Simulation summary

With r2SCAN+U, we obtain for MnNbO4 (C2/m) a bulk modulus of 146 GPa. Calculations on hexagonal InRhSc (P-62m, No. 189) with r2SCAN meta-GGA yield an absorption of a small sphere in water (400 to 700 nm) of 13 μm²/μm³ and an absorption of a small sphere in water (700 to 1350 nm) of 7.2 μm²/μm³.